third transition state in the aqueous cleavage of the Si-N bond of Si(NHSiH3)2(NH2)-NHSiH3 (a cluster model of silicon nitride) by acid hydrolysis with H3O⁺, 3 further explicit waters, etchant at 1 mol/L, associative path; at this point: 2 H transfers
functional: B3LYP-D4/C-PCM
Si-N bond distance (bond to the leaving group): 1.740 Å
abs(ν_imag): 500 cm^-1

bare monoclinic HfO2(001), F atom (bonded to Mo, and to 2 Hf of the surface) of intact adsorbed MoF6, coverage 0.95 per nm²
functional: PBEsol ΔSCF on r2SCAN+rVV10 geometries
remark: its lab check passed, but had no case like this; the surface is metastable, as it has a lower form; partly dissociated, with a bond stretched by over 18%; at best metastable, as a reacted form is lower; a bond of the surface opens
F 1s binding energy (referenced to the vacuum level of the adsorbate-free surface, calibrated to one measured line): 690.97 eV

α-cristobalite SiO2(101) at 4.9 single silanols nm⁻² after addition of HF (2.5 nm⁻²), one impact of a neutral 50 eV Ar atom, θ = 0°, impact point 0.1 Å from the uppermost Si atom, impact parameter 0.65 Å to an F at +0.4 Å and 0.10 Å to an Si at −1.1 Å relative to the top, Ts = 0 K, depth positive below the highest host atom, negative above
functional: r2SCAN molecular dynamics
remark: the total energy wasn't well conserved; one trajectory, not a mean
kinetic energy of the target slab 26.1 fs into the simulation: 25.65 eV
kinetic energy of the target slab 35.7 fs into the simulation: 28.97 eV
kinetic energy of the target slab 63.4 fs into the simulation: 19.22 eV
kinetic energy of the target slab 105.4 fs into the simulation: 17.38 eV
kinetic energy of the target slab 153.4 fs into the simulation: 16.08 eV
kinetic energy of the target slab 186.4 fs into the simulation: 12.79 eV

a-In-Ga-O (cation ratio In:Ga = 3:1), O atom (of a hydroxyl; neighbours In at 2.18 Å (which has 6 O), In at 2.20 Å (6 O), In at 2.24 Å (6 O); H at 1.022 Å; 1.02 Å from the defect) at interstitial H (charge +1; as a hydroxyl; nearest metals In at 2.4 Å, In at 2.4 Å, In at 2.8 Å, In at 2.9 Å and In at 2.9 Å), spectrum broadened by 1 eV, photon energies calibrated using the experimental ZnO peak
functional: r2SCAN with a full core hole
remark: such values missed their lab check; a learned potential made the glass
photon energy at which the O K-edge absorption cross section first reaches 0.25 Mb: 532.96 eV
O K-edge XAS centroid (528–548 eV): 539.81 eV
O K-edge XANES peak energy (peak 1 of 2): 534.5 eV
O K-edge XAS peak position (peak 2 of 2): 540.3 eV

α-alumina, Ge–Si defect pair (Ge_Al–Si_Al), charge +1, spin 1/2, about C1 symmetry, nucleus: O with 3 Al at 1.85 to 1.95 Å and 1 Ge at 2.14 Å, 2.14 Å from the atom with the most spin
functional: PBEsol on HSE06 geometries
remark: this charge is never the stable one
isotropic hyperfine parameter a for ¹⁷O: -57.7 MHz
A_dip(¹⁷O) (A∥ = A_iso + 2A_dip): -11.4 MHz
¹⁷O CQ: 2.07 MHz
net unpaired spin inside the atomic Voronoi polyhedron: 0.074 electrons

Au on Ti's site in amorphous TiB2, mean over sites
functional: PBEsol on r2SCAN geometries
remark: not checked against measurements; a learned potential made the glass
E_f of the substitutional defect relative to bulk Au and bulk Ti: 3.05 eV

In-Ga-Zn oxide (amorphous, 2:1:2 metal atomic ratio), O atom (bonded to 2 In, 1 Ga and 1 Zn; 2.26 Å from the defect) at an O vacancy (charge +2; the missing O was bonded to 2 In, 1 Ga and 1 Zn; nearest metals Ga at 1.6 Å, Zn at 1.9 Å, In at 2.5 Å, In at 2.7 Å and In at 3.3 Å)
functional: r2SCAN meta-GGA
remark: such values missed their lab check; a learned potential made the glass; includes a lasting rearrangement of the glass; the sign means little, as η is near 1
¹⁷O C_Q: -3.46 MHz
asymmetry parameter of the nuclear quadrupole interaction: 0.99

diamond cubic silicon, Bi-vacancy complex (Bi_Si–Vac_Si), q = 0, S = 1/2, approximate Cs symmetry
functional: r2SCAN on HSE06 geometries
remark: the ground state is unsure; may be spin-contaminated
total net spin on bismuth atoms: 0.00 electrons
total net spin on silicon atoms: 1.00 electrons

wurtzite aluminum nitride, Ga–H defect pair (Ga_Al–H_i), charge 0, spin 1/2, about Cs symmetry, nucleus: N with 4 Al at 1.88 to 1.90 Å, 2.32 Å from the atom with the most spin
functional: HSE06 hybrid DFT
remark: this charge is never the stable one
isotropic part of the nitrogen-14 hyperfine tensor: 8.63 MHz
axial part b of the ¹⁴N hyperfine interaction (A∥ = a_iso + 2b): 3.12 MHz
e²Qq/h (¹⁴N): -0.04 MHz
net unpaired spin inside the atomic Voronoi polyhedron: 0.056 electrons
spin-up minus spin-down s occupation in the atom's PAW sphere: 0.004 electrons
local p-channel spin population (PAW-sphere projection): 0.038 electrons

O-covered Ir(111) (0.25 ML, fcc sites, 2×2), C atom (bonded to O and Co, and to Ir of the surface; one of 2 alike) of intact adsorbed dicobalt hexacarbonyl tert-butylacetylene, adsorption density 0.98 nm⁻²
functional: r2SCAN on r2SCAN+rVV10 geometries
remark: at best metastable, as a reacted form is lower
Bader atomic charge q(C) in the electronic ground state: 0.87 e
Bader charge on core-ionised C, counting the hole's positive charge: 0.17 e
gain in QTAIM electron population of the adsorbate due to the core hole (exaggerates the charge transfer): 1.01
max–min spread in initial-state C 1s chemical shifts among like atoms: 0.08 eV

oxygen vacancy in low-density amorphous InGaZnO4 (5.24 g/cm³), structure 6, 168 atoms per cell
functional: HSE06 (relaxed in HSE06) + transition-state theory with r2SCAN prefactors
remark: a learned potential made the glass; not checked against measurements; corrected for the glass's own relaxation
lg(D / cm² s⁻¹) at 100 °C for q = +2: -25.3
lg(D / cm² s⁻¹) at 200 °C for q = +2: -19.9

Si3H8* → SiH3SiH2SiH2* + H* on Si-terminated IrSi(011) (b < a < c) with 5.1 F nm⁻² preadsorbed, slab cell with a surface area of 1.57 nm²
functional: r2SCAN+rVV10//rev-vdW-DF2
remark: the same calculation in rev-vdW-DF2 missed its lab check on clean surfaces' barriers; an adsorbed state may be short-lived; it may split as it lands
activation energy from the adsorbed reactant: 0.13 eV